At the HSE06 on r²SCAN geometries level, InAlP2(P-4m2):S_P 3.12%, 6.8×10²⁰ cm⁻³ (ordered alloy, neutral dopants in a periodic supercell, undoped r2SCAN lattice parameters, without SOC) (remark: not checked against measurements) shows an energy of the electron valley a fraction 0.21 from Γ toward Z, referenced to the CBM, undoped host of 0.135 eV, a doping-induced change in the energy of the electron valley at 0.21 along the Γ→Z line above the conduction band edge of -0.012 eV, an energy of the R-point conduction-band valley above the conduction-band minimum (undoped host) of 0.323 eV and a doping-induced change in the energy of the R-point electron valley above the conduction band edge of -0.031 eV.